## breakdown of CH₂C already adsorbed on Al/Co-terminated CoAl(110) into CH₂* and adsorbed C
RPBE//rev-vdW-DF2 results
remark: not checked against measurements
surface reaction energy ΔE, each adsorbate in its own cell: 0.87 eV

## the reaction CH3CH* → CH2CH* + H* on Ir(211)
RPBE//rev-vdW-DF2 results
remark: not checked against measurements
surface reaction energy ΔE, each adsorbate in its own cell: -0.41 eV

## clean W(110) surface, reaction Mo(MeCp)(CO)2(NO) → O* + C8H7MoNO2* (Mo(MeCp)(CO)2(NO) = dicarbonyl(methylcyclopentadienyl)(nitrosyl)molybdenum), 1.13 nm² surface unit cell
optB88-vdW//r2SCAN+rVV10 results
remark: not checked against measurements
reaction energy from the separated reactants to the adsorbed products: -9.91 eV

## surface reaction BHN(C(CH₃)(NCH₃))(CH₃)(ads) → Me-amd(ads) + BH(ads) on Ru(0001), Me-amd: N,N'-dimethylacetamidinate
optB88-vdW//rev-vdW-DF2 results
remark: not checked against measurements
surface reaction energy ΔE, each adsorbate in its own cell: 0.59 eV

## clean Mo(110) surface, reaction C4H9S* → C4H8 + SH* at a full inhibitor layer of butanethiol (bound by BuSH → C4H9S* + ½ H2; 5.9 per nm²), 1.54 nm² surface unit cell
RPBE//r2SCAN+rVV10 results
remark: r2SCAN+rVV10 missed its lab check on layers' densities and losses
heat of reaction at the DFT energy level (ΔE), to adsorbed products: 0.47 eV
reaction energy ΔE, products fully separated: -0.17 eV
desorption energy of the gaseous by-product: -0.64 eV

## amorphous SiO2 with 4.1 OH per nm², reaction O-H* + Ru(tmm)(CO)3 → O-Ru(CO)3(tmm·H)* (Ru(tmm)(CO)3 = tricarbonyl(trimethylenemethane)ruthenium) at a full inhibitor layer of (dimethylamino)trimethylsilane (bound by SiMe3(NMe2) + H* → SiC3H9* + C2H7N; 2.8 per nm²), 1.45 nm² cell
HSE06-D3(BJ)//r2SCAN+rVV10 results
remark: not checked against measurements; one patch of a glass that a learned potential made; the slab has a lower form
reaction energy from the separated reactants to the adsorbed products: 1.69 eV

## CH₂CCHC* → CH₂CCC* + H* on Ni/Si-terminated NiSi(111)
optB88-vdW//rev-vdW-DF2 results
remark: not checked against measurements
surface reaction energy ΔE, each adsorbate in its own cell: -0.20 eV

## a-TiO₂ with a surface OH coverage of 4.1 per nm², reaction [C5H6N]* + Ru(tmm)(CO)3 → [C5H6N]Ru(tmm)(CO)2* + CO (Ru(tmm)(CO)3 = tricarbonyl(trimethylenemethane)ruthenium) at a full inhibitor layer of pyridine (bound by pyridine + H* → C5H6N*; 1.4 per nm²), less one molecule per cell,, 1.46 nm² surface unit cell
HSE06-D3(BJ)//r2SCAN+rVV10 results
remark: not checked against measurements; a product has no bond to the surface, and might desorb; one patch of a glass that a learned potential made
reaction energy from the separated reactants to the adsorbed products: 1.05 eV
E(separated products) − E(separated reactants): 1.35 eV

## Si(110) with a monolayer of H (one on each outermost Si atom), etch step (*Si)SiF3 + H2O(g) → *SiH + SiF3(OH)(g) (H2O breaking the last Si-Si back bond; once the site has reacted with 2 HF), 1.25 nm² supercell
RPBE//r2SCAN+rVV10 results
remark: not checked against measurements; may include the relief of strain in an etched pit
net energy change from isolated reactants to isolated products: -2.93 eV
ΔE_rxn from isolated reactants to adsorbed products (before desorption): -2.77 eV
desorption energy of the gas-phase product: -0.16 eV

## reaction step IrF₆* + Al(N(CH₃)₂)2* → IrF₅* + Al(N(CH₃)₂)2F* on IrAl(110) with both Al and Ir in the terminating layer
RPBE//rev-vdW-DF2 results
remark: this method puts whole depositions too far uphill; the surface itself rearranges
surface reaction energy ΔE, each adsorbate in its own cell: -3.05 eV

## the reaction Ti(N(CH3)2)2Cl* + AlH(CH3)2Cl* → TiH(N(CH3)2)2Cl* + Al(CH3)2Cl* on Al-terminated Al3Ti(110)
r2SCAN+rVV10//rev-vdW-DF2 results
remark: this method puts whole depositions too far uphill; an adsorbate has partly split
surface reaction energy ΔE, each adsorbate in its own cell: 0.00 eV

## otherwise H-terminated Ge(110), reaction Ge2H6(g) → GeH3* + GeH3* (dissociative adsorption) at two bonded surface atoms (bare Ge and bare Ge), surface cell area 1.36 nm²
RPBE//r2SCAN+rVV10 results
remark: not checked against measurements; other bonds change too; the product isn't quite the equation's
energy of the product relative to the separated reactants: 0.55 eV

## amorphous HfO2 with 6.7 OH per nm², reaction O-[C6H11]* + HfCl4 → O-HfCl3* + [C6H11]Cl at a full inhibitor layer of 3-hexyne (bound by hexyne + H* → C6H11*; 2.5 per nm²), 1.19 nm² cell
optB88-vdW//r2SCAN+rVV10 results
remark: not checked against measurements; one patch of a glass that a learned potential made; the separated products may be too high
E(separated products) − E(separated reactants): -0.28 eV

## clean (001) surface of germanium with 2×1 periodicity, reaction Si (second layer) + Ge (top layer) → Si (top layer) + Ge (second layer) (direct exchange between the top two layers; the two bonded atoms swap places directly, with no adatom or vacancy to help), surface cell area 2.56 nm²
RPBE//r2SCAN+rVV10 results
remark: not checked against measurements
energy of the products relative to the reactants: 0.35 eV
energy of reaction to the product, lowest-energy site found: 0.21 eV

## MoO₂Cl* → MoOCl* + O* on the Si-terminated Mo₅Si₃(110) surface
RPBE//rev-vdW-DF2 results
remark: this method puts whole depositions too far uphill
surface reaction energy ΔE, each adsorbate in its own cell: -0.32 eV

## amorphous HfSiO4, reaction Si-O + H2 → Si-H + H-O of one molecule with one Si-O bond, at one 1.62 Å bond picked for a low transition state, with the attacked Si bonded to 4 O, and the leaving O to 1 Si and 2 Hf at angles of 98° and 155° to the bond
r2SCAN+rVV10 results
remark: this method missed its lab check on reaction energies; a learned potential made the glass; other bonds change too; the search is unsure in glasses with a metal; the attacked bond doesn't fully break
energy of reaction from the separated gas molecule and glass, negative when energetically favored: 0.75 eV

## the reaction CO* → C* + O* on Al/Ni-terminated NiAl(110)
rev-vdW-DF2 results
remark: not checked against measurements
surface reaction energy ΔE, each adsorbate in its own cell: -0.24 eV

## amorphous Ta2O5 with 4.7 OH per nm², reaction [C4H9S]* + MoCl5 → Cl* + [C4H9S]MoCl4 at a full inhibitor layer of butanethiol (bound by BuSH + OH* → C4H9S* + H2O; 3.1 per nm²), 1.27 nm² cell
HSE06-D3(BJ)//r2SCAN+rVV10 results
remark: not checked against measurements; one patch of a glass that a learned potential made; other bonds change too; the separated products may be too high; the slab has a lower form
E(separated products) − E(separated reactants): -0.44 eV

## CH₃NH₂(a) → CH₂NH₂(a) + H(a) on the Cu(111) facet
r2SCAN+rVV10//rev-vdW-DF2 results
remark: not checked against measurements
surface reaction energy ΔE, each adsorbate in its own cell: 0.80 eV

## bare TiN(100), reaction Zr(NMe2)4 → Zr(NMe2)3* + NMe2* (Zr(NMe2)4 = tetrakis(dimethylamido)zirconium), 1.16 nm² cell
optB88-vdW//r2SCAN+rVV10 results
remark: not checked against measurements
reaction energy from the separated reactants to the adsorbed products: -2.36 eV

## a-Si₃N₄ surface bearing 4.3 NH₂ groups and 4.3 NH groups per nm², reaction N-H* + HfCl4 → N-HfCl3* + HCl at a full inhibitor layer of 1,2-ethanedithiol (bound by ethanedithiol + NH2* → C2H5S2* + NH3; 3.4 per nm²), 1.16 nm² surface unit cell
rev-vdW-DF2//r2SCAN+rVV10 results
remark: not checked against measurements; its edge-sharing tetrahedra may be unusually reactive; one patch of a glass that a learned potential made; the reference layer relaxed to a lower form; the slab has a lower form
E(separated products) − E(separated reactants): 0.42 eV

## CH₂CH(ads) → C₂H₂(ads) + H(ads) on Al-terminated θ-phase CuAl₂(001)
rev-vdW-DF2 results
remark: not checked against measurements
surface reaction energy ΔE, each adsorbate in its own cell: 0.85 eV

## step in which adsorbed NH₃ and adsorbed O react to give adsorbed NH₂ and adsorbed OH on Rh(211)
rev-vdW-DF2 results
remark: not checked against measurements
surface reaction energy ΔE, each adsorbate in its own cell: -0.46 eV

## CHNH₂(ads) → CNH₂(ads) + H(ads) on Ni-terminated δ-Ni₂Si(100) (axes b < a < c)
RPBE//rev-vdW-DF2 results
remark: not checked against measurements
surface reaction energy ΔE, each adsorbate in its own cell: 0.47 eV